Calculated properties

Task: estimate the HSE06 result for Hf on Al's site next to Li on Al's site in wurtzite AlN in P63mc (charge 0, spin 1/2, about C1 symmetry, nucleus: N with 4 Al at 1.88 to 1.90 Å, 2.91 Å from the atom with the most spin).
Answer: ¹⁴N isotropic hyperfine coupling constant 3.01 MHz, ¹⁴N dipolar HFCC A_dip (A∥ = A_iso + 2A_dip) 2.19 MHz, local spin population from Voronoi analysis 0.037 electrons, s-orbital spin population in the atom's PAW sphere 0.002 electrons and PAW-sphere p spin population of the atom 0.028 electrons